Computed values

AuCoO₂ (space group P6₃/mmc), neutral Co vacancy, 32-atom cell, from the pure elements by PBEsol (remark: doubtful) → formation energy 3.16 eV
K₃BP₂ (space group C2/c), neutral B vacancy, 24-atom cell, from the pure elements by SOGGA (remark: doubtful: it includes the strain energy of another functional's geometry) → formation energy 0.94 eV
Zr₅Pb₃Se (space group P6₃/mcm), neutral Zr antisite on the Pb site, 36-atom cell, from the pure elements by SOGGA (remark: doubtful: it includes the strain energy of another functional's geometry) → formation energy 1.67 eV
Zr3RhGa5 (space group P31m), neutral Ga-on-Zr antisite, 27-atom cell, from the pure elements by PBEsol → formation energy 1.99 eV
Cu₂ZnGeS₂Te₂ (space group Fmm2), neutral Ge vacancy, 32-atom cell, from the pure elements by SOGGA (remark: doubtful: it includes the strain energy of another functional's geometry) → formation energy 1.53 eV
Pt₃Sn₂ (space group Cmcm), neutral Sn vacancy (8-fold site), 30-atom cell, Pt-rich by PET-OMAD-S (machine-learned potential) → formation energy 1.65 eV
TlCuZrSe₃ (space group Cmcm), neutral Zr self-interstitial, 36-atom cell, from the pure elements by SG4 (remark: doubtful: it includes the strain energy of another functional's geometry) → formation energy 0.67 eV
Sr3Ca2Sb3 (space group P63/mcm), neutral O interstitial, 32-atom cell, from the pure elements by MACE-MPA-0 (machine-learned potential) → formation energy -5.34 eV
Ga6Al2P3As5 (space group Pm), neutral As vacancy (site 1 of 5), 32-atom cell, from the pure elements by HSE06 (remark: doubtful: it includes the strain energy of another functional's geometry) → formation energy 3.59 eV
Sn₄S₆SeTe (space group R3m), neutral Te antisite on the S site (site 1 of 2), 24-atom cell, from the pure elements by PBEsol → formation energy 0.74 eV
CaIn2TiO6 (space group R3), neutral Ca interstitial, 40-atom cell, from the pure elements by r2SCAN (remark: doubtful) → formation energy 0.87 eV
Ga₃PAs₂ (space group C222₁), neutral P antisite on the As site (site 2 of 2), 24-atom cell, from the pure elements by r2SCAN → formation energy -0.09 eV
Mg2Cd4ZnSe7 (space group R3m), neutral Mg vacancy (site 2 of 2), 42-atom cell, from the pure elements by MACE-MPA-0 (machine-learned potential) → formation energy 3.70 eV
Mg2Cd3Zn3S8 (space group Pm), neutral Cd vacancy (site 2 of 3), 32-atom cell, from the pure elements by r2SCAN+SOC (remark: doubtful: it includes the strain energy of another functional's geometry) → formation energy 4.58 eV
Nb2Pd9Bi (space group P4/mmm), neutral Pd-on-Nb antisite, 24-atom cell, from the pure elements by PBEsol → formation energy 0.58 eV
Sc₆N₅ (space group C2/m), neutral N vacancy (site 3 of 3), 33-atom cell, Sc-rich by MACE-MPA-0 (machine-learned potential) → formation energy 0.18 eV
LaPtSbO₆ (space group P312), neutral Sb self-interstitial, 54-atom cell, from the pure elements by OFR2 (remark: doubtful: it includes the strain energy of another functional's geometry) → formation energy 2.37 eV
GaAl6P4As3 (space group R3m), neutral Al vacancy (site 3 of 6), 42-atom cell, from the pure elements by LDA (remark: doubtful: it includes the strain energy of another functional's geometry) → formation energy 5.28 eV
Sc2FeAl4Si2 (space group I4/mmm), neutral Al vacancy, 36-atom cell, from the pure elements by HSE06 (remark: doubtful: it includes the strain energy of another functional's geometry) → formation energy 2.53 eV
Cu₄TeSe₅ (space group Pmmn), neutral Se vacancy (next to 4 Cu), 40-atom cell, from the pure elements by PBEsol → formation energy 0.98 eV
MnIr3Al2 (space group P4/mmm), neutral Al vacancy, 24-atom cell, from the pure elements by TM (remark: doubtful: it includes the strain energy of another functional's geometry) → formation energy 3.80 eV
In4Ga2AlAs7 (space group Cm), neutral Ga vacancy (site 1 of 2), 42-atom cell, from the pure elements by r2SCAN+D3(BJ) (remark: doubtful: it includes the strain energy of another functional's geometry) → formation energy 3.56 eV
KBiS₂ (space group P3̄m1), neutral Bi vacancy, 36-atom cell, from the pure elements by HSE06 (remark: doubtful: it includes the strain energy of another functional's geometry) → formation energy 5.10 eV
Au₁₂AgIn₃ (space group Amm2), neutral In vacancy (site 2 of 2), 32-atom cell, from the pure elements by r2SCAN → formation energy 1.10 eV